DFT results

With LAK on r2SCAN geometries, we obtain for an O atom (bonded to 1 In, 1 Ga and 1 Zn at 1.84 to 2.08 Å) in low-density a-InGaZnO4 (ρ = 5.24 g/cm³) (defect-free, melt-quenched sample 6) (remark: such values missed their lab check; a learned potential made the glass) a ¹⁷O quadrupolar coupling constant C_Q of 4.42 MHz.